Calculated properties

Calculations on ordered In1.5Al0.5O3 in #146 (sheared by +1.8% between the [1-100] and [0001] axes) with PBE0@PBE yield a theoretical lowest direct bandgap of 3.855 eV.
With HSE06@PBE, we obtain for ordered In0.625Ga0.375S in #5 a theoretical lowest direct bandgap of 1.467 eV.